Calculated properties

NiAl2 (Fm-3m, No. 225) was studied in r2SCAN+rVV10, where its density of states within about 0.4 eV of the Fermi level equals 0.437 states/eV per atom.

Within r2SCAN+SOC, Nb3Ir (Pm-3n) is found to have a density of states within about 0.4 eV of the Fermi level of 0.670 states/eV per atom.

RuPtCuAl3 (I4/mmm, No. 139) was studied in r2SCAN meta-GGA, where its density of states within about 0.4 eV of the Fermi level equals 0.228 states/eV per atom and its highest zone-centre vibration of the computed cell equals 386.1 cm⁻¹.

Within r2SCAN+SOC, TaV2N3 (P31m, No. 157) is found to have a density of states within about 0.4 eV of the Fermi level of 0.487 states/eV per atom.

LaTaNbIr2 (F222, No. 22) was studied in OFR2, where its density of states within about 0.4 eV of the Fermi level equals 0.623 states/eV per atom and its energy of mixing from LaTa2Ir2 and LaNb2Ir2 in the I4/mmm structure equals 0.839 meV/atom.

Within r2SCAN meta-GGA, Hf2SnS4Te2 (Cm, No. 8) is found to have a density of states within about 0.4 eV of the Fermi level of 0.188 states/eV per atom.

MgCd2Sc6Zn3 (Cmmm, No. 65) was studied in HSE06 hybrid DFT, where its density of states within about 0.4 eV of the Fermi level equals 0.583 states/eV per atom and its energy of mixing from MgSc2Zn and CdSc2Zn in the P4/mmm structure equals -3.998 meV/atom.

Ta3P5 (Cmcm, No. 63) (under biaxial strain of +3% in the (010) plane) was studied in vdW-DF-cx, where its density of states within about 0.4 eV of the Fermi level equals 0.508 states/eV per atom.

Within mBEEF, TiMo3Se2Te6 (P3m1, No. 156) is found to have a density of states within about 0.4 eV of the Fermi level of 0.241 states/eV per atom.

Within r2SCAN meta-GGA, Zr3As4 (I-43d, No. 220) is found to have a density of states within about 0.4 eV of the Fermi level of 0.208 states/eV per atom and a highest zone-centre vibration of the computed cell of 221.0 cm⁻¹.

Within HISS, CaLa2InN (P4/mmm, No. 123) is found to have a density of states within about 0.4 eV of the Fermi level of 0.241 states/eV per atom and a highest zone-centre vibration of the computed cell of 388.0 cm⁻¹.

Within DFT (PBEsol), rock-salt LuSe is found to have a density of states within about 0.4 eV of the Fermi level of 0.454 states/eV per atom and a highest zone-centre vibration of the computed cell of 191.6 cm⁻¹.

B7N6Sb (R3m, No. 160) was studied in r2SCAN meta-GGA, where its density of states within about 0.4 eV of the Fermi level equals 0.057 states/eV per atom.

MoMn2Pt (C2/m, No. 12) was studied in DFT (PBEsol), where its density of states within about 0.4 eV of the Fermi level equals 0.912 states/eV per atom, its spin polarisation near the Fermi level equals -22.70 % and its largest spin moment on one atom equals 1.199 μB.

MoAl5 (R-3c) was studied in HISS, where its density of states within about 0.4 eV of the Fermi level equals 0.223 states/eV per atom.

Ta2NbSnS8 (Pmm2) (on the lattice of Ta2NbVS8) was studied in DFT-LDA, where its density of states within about 0.4 eV of the Fermi level equals 0.523 states/eV per atom.

Within OFR2, Si6GeCSn4 (C2, No. 5) is found to have a density of states within about 0.4 eV of the Fermi level of 0.127 states/eV per atom.

Within DFT-LDA, FeTe (P63/mmc) is found to have a density of states within about 0.4 eV of the Fermi level of 1.173 states/eV per atom, a spin polarisation near the Fermi level of -41.50 % and a largest spin moment on one atom of 2.114 μB. In experiments on FeTe (P4/nmm), the ordered moment is 2 μB (for Fe).

CsCl-type RuSi was studied in r2SCAN meta-GGA, where its density of states within about 0.4 eV of the Fermi level equals 0.144 states/eV per atom, its shear modulus (Hill average) equals 125.4 GPa, its Young's modulus (Hill average) equals 327.9 GPa, its elastic constant C11 equals 559.3 GPa, its elastic constant C12 equals 145.4 GPa and its elastic constant C44 equals 88.62 GPa.

Within HISS, Ba3SrGa4Si4 (P-6m2, No. 187) ([0001] axis strained uniaxially by -1.5%) is found to have a density of states within about 0.4 eV of the Fermi level of 0.338 states/eV per atom, an energy relative to the unstrained cell of 1.657 meV/atom and a uniaxial stress, positive in tension of -1.290 GPa.

Within HISS, LiPd2Cu9 (P-3m1) is found to have a density of states within about 0.4 eV of the Fermi level of 0.198 states/eV per atom.

Nb6MoW5 (Imm2, No. 44) was studied in r2SCAN meta-GGA, where its density of states within about 0.4 eV of the Fermi level equals 0.702 states/eV per atom, its highest zone-centre vibration of the computed cell equals 254.5 cm⁻¹ and its energy of mixing from NbW and NbMo in the Fd-3m structure equals -0.075 meV/atom.

Within r2SCAN meta-GGA, YLuAgO2 (I4mm, No. 107) is found to have a density of states within about 0.4 eV of the Fermi level of 0.173 states/eV per atom, a highest zone-centre vibration of the computed cell of 612.4 cm⁻¹ and an energy of mixing from Y2AgO2 and Lu2AgO2 in the I4/mmm structure of 2.747 meV/atom.

GaFeN8 (P-1, No. 2) was studied in DFT-LDA, where its density of states within about 0.4 eV of the Fermi level equals 0.245 states/eV per atom.